Y3InAs4 (Pm-3m) by r2SCAN -> mean atomic volume 25 Å³ per atom